DFT results

At the r²SCAN+rVV10 on rev-vdW-DF2 geometries level, an ordered monolayer of the alcohol C12H26O (R-OH → RO* + H*, R = dodecyl, H* on a surface anion) on bare monoclinic ZrO2(-111) (remark: this kind of calculation missed its lab check; at one density or more, protons moved, so the layer isn't quite the equation's product) shows a surface coverage giving the lowest energy per molecule, out of 2.25 and 4.51 of 2.25 molecules/nm².
At the BEEF-vdW on rev-vdW-DF2 geometries level, an ordered monolayer of the thiol C12H23F3S (R-SH → RS* + H*, R = 12,12,12-trifluorododecyl, H* on a surface anion) on bare monoclinic HfO2(001) substrate (remark: this kind of calculation missed its lab check; at one density or more, includes a rearrangement of the surface) shows a surface coverage giving the lowest energy per molecule, out of 2.53 and 3.79 of 2.53 molecules/nm².
According to BEEF-vdW on rev-vdW-DF2 geometries, an ordered monolayer of the alcohol C4H10O (R-OH → RO* + ½ H2, R = butyl) on clean W(110) single-crystal surface (remark: this kind of calculation missed its lab check) has a molecular areal density of lowest energy per molecule (candidates 3.54, 4.04 and 4.72) of 4.04 molecules/nm².
According to r²SCAN+rVV10 on rev-vdW-DF2 geometries, an ordered monolayer of the phosphonic acid C11H25O4P (R-PO(OH)2 → RPO3H* + H*, R = 11-hydroxyundecyl, H* on a surface anion) on bare Cu2O(111) (remark: this kind of calculation missed its lab check; a non-stoichiometric surface may be more stable; at one density or more, not every molecule is bonded to the surface; at one density or more, protons moved, so the layer isn't quite the equation's product; at one density or more, includes a rearrangement of the surface) has a surface coverage giving the lowest energy per molecule, out of 3.23 and 4.84 of 3.23 molecules/nm².
At the BEEF-vdW on rev-vdW-DF2 geometries level, an ordered monolayer of the alcohol C18H38O (R-OH → RO* + ½ H2, R = octadecyl) on bare Cu(111) (remark: this kind of calculation missed its lab check) shows a molecular areal density of lowest energy per molecule (candidates 3.64, 4.55 and 5.21) of 3.64 molecules/nm².
At the optB88-vdW on rev-vdW-DF2 geometries level, an ordered monolayer of the carboxylic acid C9H18O2 (R-COOH → RCOO* + H*, R = octyl, H* on a surface anion) on pristine (101) face of TiO2 in the anatase structure (remark: this kind of calculation missed its lab check; at one density or more, protons moved, so the layer isn't quite the equation's product) shows a molecular areal density of lowest energy per molecule (candidates 2.58, 3.45 and 5.17) of 2.58 molecules/nm².
According to optB88-vdW on rev-vdW-DF2 geometries, an ordered monolayer of the amine C4H11N (R-NH2 → RNH2*, R = butyl) on clean Co(0001) single-crystal surface (remark: this kind of calculation missed its lab check) has a molecular areal density of lowest energy per molecule (candidates 3.81, 4.76 and 5.44) of 3.81 molecules/nm².
According to rev-vdW-DF2, an ordered monolayer of the amine C10H6F17N (R-NH2 → RNH2*, R = 1H,1H,2H,2H-perfluorodecyl) on bare monoclinic WO3(001) substrate (remark: this kind of calculation missed its lab check) has a surface coverage giving the lowest energy per molecule, out of 1.84 and 3.69 of 1.84 molecules/nm².